Computed values

Ti4NbSbO13 [P2/m, no. 10]; r2SCAN+U; bulk modulus B0 181 GPa